Simulation summary

Q: What does AM05 give for ordered Mg0.75Hg0.25O in No. 187?
A: The formation energy from the elements is -2.09 eV atom⁻¹.

Task: estimate the PET-MAD-S 1.6 (machine-learned potential) result for SrCaPt2Cd in No. 44.
Answer: formation energy from the elements -0.85 eV atom⁻¹

Task: estimate the HSE06 result for MgAu2Se4 in I41/a.
Answer: formation energy from the elements -0.41 eV atom⁻¹

Q: What does r²SCAN+D3(BJ)-ATM give for La3BiO3 in No. 12?
A: The formation energy from the elements is -3.05 eV atom⁻¹.

Task: estimate the HSE06 result for TiVSi2 in No. 26 (remark: doubtful: it includes the strain energy of another functional's geometry).
Answer: formation energy from the elements -0.63 eV atom⁻¹

Q: What does PBEsol give for ordered SnTe0.5S1.5 in No. 166?
A: The formation energy from the elements is -0.33 eV atom⁻¹.

Task: estimate the r²SCAN+SOC result for ordered Al0.5In0.5Se in No. 8.
Answer: formation energy from the elements -0.70 eV atom⁻¹

Task: estimate the LDA result for ZnCP2 in No. 12 (remark: doubtful: it includes the strain energy of another functional's geometry).
Answer: formation energy from the elements 0.60 eV atom⁻¹

Q: What does LDA give for CaRuCuSi2 in No. 119?
A: The formation energy from the elements is -0.55 eV atom⁻¹.

Q: What does PET-MAD-S 1.6+D3(BJ) (machine-learned potential) give for Ba4AsSe2I in No. 10?
A: The formation energy from the elements is -2.11 eV atom⁻¹.

Q: What does r²SCAN give for Ga3AlP2Sb2 in R3m?
A: The formation energy from the elements is -0.31 eV atom⁻¹.

Task: estimate the HSE06 result for FrKBr2 in No. 166.
Answer: formation energy from the elements -1.89 eV atom⁻¹

Task: estimate the PET-MAD-S 1.6 (machine-learned potential) result for Ga2C in No. 164.
Answer: formation energy from the elements 0.57 eV atom⁻¹

Q: What does r²SCAN give for AuZnGe in No. 216?
A: The formation energy from the elements is -0.06 eV atom⁻¹.

Task: estimate the HSE06 result for LaBiCu2O2Te2 in No. 99.
Answer: formation energy from the elements -1.32 eV atom⁻¹

Q: What does PET-OMAD-S (machine-learned potential) give for ordered Ge0.1Si0.9 in No. 82?
A: The formation energy from the elements is 0.00 eV atom⁻¹.

Task: estimate the LDA result for VTaCN in No. 157 (remark: doubtful: it includes the strain energy of another functional's geometry).
Answer: formation energy from the elements -0.77 eV atom⁻¹

Q: What does AM05 give for CrCu5 in Cmmm (remark: not the ground state; doubtful: it includes the strain energy of another functional's geometry)?
A: The formation energy from the elements is 0.19 eV atom⁻¹.

Q: What does PBEsol give for TaNb2S2Se4 in No. 156 (remark: doubtful: it includes the strain energy of another functional's geometry)?
A: The formation energy from the elements is -0.90 eV atom⁻¹.

Experiment gives CaF2 (fluorite, Fm-3m) a formation enthalpy of -1219.6 kJ/mol, or -4.2134 eV/atom (298.15 K).
Q: What does LDA give for CaF2 in Pnnm?
A: The formation energy from the elements is -4.09 eV atom⁻¹.

Task: estimate the HSE06 result for Ba2FeAuN in No. 123.
Answer: formation energy from the elements -0.50 eV atom⁻¹

Q: What does PET-OMat-S (machine-learned potential) give for ordered Sn1.5Ge1.5C2 in No. 160?
A: The formation energy from the elements is 0.86 eV atom⁻¹.

Task: estimate the rVV10 result for MgGa2Te4 in R-3m.
Answer: formation energy from the elements -0.43 eV atom⁻¹

Q: What does HSE06+D3(BJ) give for Ge3S5Se in Cm?
A: The formation energy from the elements is -0.37 eV atom⁻¹.